cubic LaSn3(100) on orthorhombic CdP2(100) | r2SCAN+rVV10 with HSE06 band edges (remark: this method failed a lab check: a barrier's change between two metals on one substrate) | electron Schottky barrier 1.02 eV | hole Schottky barrier 1.09 eV
diamond(111) contacted by ScH2 | r2SCAN with HSE06 band edges (remark: this method failed its lab check) | electron Schottky barrier 4.24 eV | hole Schottky barrier 1.06 eV
BeTe(110) contacted by ErPt2 | r2SCAN with HSE06 band edges (remark: this method failed its lab check; 4f levels left out) | electron Schottky barrier 1.60 eV | hole Schottky barrier 0.81 eV
H-terminated diamond(110) contacted by W2B | r2SCAN with HSE06 band edges (remark: this method failed its lab check) | electron Schottky barrier 4.85 eV | hole Schottky barrier 0.44 eV
Bi(0001)/LaOCl(001) interface | r2SCAN+rVV10 with HSE06 band edges | electron Schottky barrier 2.09 eV
AlGaN2(0001) contacted by Au3Cu | r2SCAN with HSE06 band edges (remark: this method failed its lab check) | electron Schottky barrier 1.66 eV | hole Schottky barrier 2.52 eV
GaAs(001) contacted by MoNi4 | r2SCAN with HSE06 band edges (remark: this method failed its lab check) | electron Schottky barrier 0.74 eV | hole Schottky barrier 0.48 eV
Ga2AsSb(110) contacted by Ta2Co | r2SCAN with HSE06 band edges (remark: this method failed its lab check) | electron Schottky barrier 0.19 eV | hole Schottky barrier 0.22 eV
InP(001) contacted by VSi2 | r2SCAN with HSE06 band edges (remark: this method failed a lab check: a barrier's change between two contacts on one III–V crystal; this method failed a lab check: a barrier's change between two nitrides or other such compounds on Si or Ge) | electron Schottky barrier 0.31 eV | hole Schottky barrier 1.03 eV
face-centered cubic Pd(100) on hexagonal LaSeF(10-10) | r2SCAN+rVV10 with HSE06 band edges (remark: this method failed a lab check: a barrier's change between two metals on one substrate) | electron Schottky barrier 1.52 eV | hole Schottky barrier 0.93 eV
ZrNi on ZnO(0001) | r2SCAN with HSE06 band edges (remark: this method failed its lab check) | electron Schottky barrier -0.73 eV | hole Schottky barrier 3.23 eV
P-421c Pd4Se(100) on P-3c1 Mg4Ta2O9(0001) | r2SCAN+rVV10 with HSE06 band edges (remark: this method failed a lab check: a barrier's change between two metals on one substrate) | electron Schottky barrier 3.09 eV | hole Schottky barrier 2.80 eV
I4/m Ti5Te4(100) on Pca21 HfO2(110) | r2SCAN+rVV10 with HSE06 band edges (remark: this method failed a lab check: a barrier's change between two metals on one substrate) | electron Schottky barrier 1.20 eV | hole Schottky barrier 4.84 eV
face-centered cubic Al(110) on tetragonal AlInAs2(112) [zincblende (110)] | r2SCAN+rVV10 with HSE06 band edges (remark: this method failed a lab check: a barrier's change between two metals on one substrate) | electron Schottky barrier 0.58 eV | hole Schottky barrier 0.82 eV
YNi on c-BN(001) | r2SCAN with HSE06 band edges (remark: this method failed its lab check) | electron Schottky barrier 3.34 eV | hole Schottky barrier 2.44 eV
NbIr on AlGaSb2(110) | r2SCAN with HSE06 band edges (remark: this method failed its lab check) | electron Schottky barrier 0.56 eV | hole Schottky barrier 0.28 eV